CoZnGa (Pmmm, No. 47) by r2SCAN → resistivity times mean free path along worst axis 64.5 ×10⁻¹⁶ Ω m²
Ni₁₄RhGa (Amm2, No. 38) by r2SCAN → volume 10.9 Å³/atom
Mg6FeVO8 (Cmmm) by r2SCAN+U → bulk modulus 171 GPa
C₆H₄N₈O₃ (C2/c, No. 15) by r2SCAN+rVV10 → electrons per atom (filled shells, N 2p) 3.4, band centre from the valence band top (filled shells, N 2p) -4.52 eV
Ta₃Ni₂Si (Fd3̄m, No. 227) by r2SCAN → interband ε2 (0.5 eV) 112, interband ε2 (0.75 eV) 75, interband ε2 (1 eV) 55, interband ε2 (1.25 eV) 41, interband ε2 (1.5 eV) 31, interband ε2 (2 eV) 21
Li₂Ag₃NpS₆ (C2/m, No. 12) by HSE06 → calculated band gap 0.00 eV
EuTa2O6 (P4/mmm) by r2SCAN → resistivity times mean free path along worst axis 317 ×10⁻¹⁶ Ω m²
C13H15CdI2N5 (P-1) by r2SCAN+rVV10 → mean Bader charge (Cd) 1.00 e, mean Bader charge (C) 0.25 e, mean Bader charge (N) -0.85 e, mean Bader charge (H) 0.07 e, mean Bader charge (I) -0.54 e
La₂InSn (Imma, No. 74), 119Sn Mössbauer spectrum by r2SCAN → isomer shift against CaSnO3 or SnO2 (Sn) 1.95 mm/s, quadrupole splitting (Sn) 1.25 mm/s, field gradient Vzz (Sn) -14.4 ×10²¹ V/m², field gradient's asymmetry (Sn) 0.50
Nb5Ru6Ga (C2/m) by r2SCAN → electrons per atom (filled shells, Ga 4p) 2.3, band centre from the Fermi level (filled shells, Ga 4p) -3.91 eV
Ag₃Zn₃Ga₂ (C2/m, No. 12) by r2SCAN → electrons per atom (filled shells, Ga 4p) 2.7, band centre from the Fermi level (filled shells, Ga 4p) -3.87 eV
CsK2At3 (P-3m1) by r2SCAN+rVV10 shifted to the HSE06 gap → refractive index at long wavelengths 1.81, electronic permittivity 3.26, refractive index at 589 nm 1.86, birefringence at long wavelengths 0.006, birefringence at 589 nm 0.008, Abbe number 20
Lu₄N₂S₃ (C2/m, No. 12) by r2SCAN → mean electron mass 0.97 m_e
Ni₃Ir₂Ga₃ (Cmmm, No. 65) by r2SCAN (remark: metallic, and in good metals electrons carry most of the heat) → bulk over shear modulus 2.37, longitudinal sound speed 5.17 km/s, transverse sound speed 2.69 km/s, mean sound speed 3.01 km/s, Debye temperature 384 K, minimum lattice thermal conductivity 1.1 W/(m K)
FeGaO₃ (P1, No. 1) by r2SCAN+U → electron density of states mass 12 m_e, effective density of conduction states at 300 K 1e+21 per cm³, distance to the next conduction band of its spin 0.01 eV, distance to the conduction bottom of the other spin 0.05 eV, hole mass 6.7 m_e, hole density of states mass 3.7 m_e
Sr₂CuO₂Br₂ (I4/mmm, No. 139) by r2SCAN+U+rVV10 → electrons per atom (filled shells, Cu 3d) 9.3, band centre from the valence band top (filled shells, Cu 3d) -3.61 eV, electrons per atom (filled shells, O 2p) 5.3, band centre from the valence band top (filled shells, O 2p) -2.15 eV, electrons per atom (filled shells, Br 4p) 5.7, band centre from the valence band top (filled shells, Br 4p) -2.33 eV